First-principles data

The (11-20) surface of Cu2 Mg1 Pd1 Sc4 (space group No. 166) (film thickness 11.7 Å) was studied in DFT-PBEsol, where its density of states within about 0.2 eV of the Fermi level equals 0.922 states/eV per atom.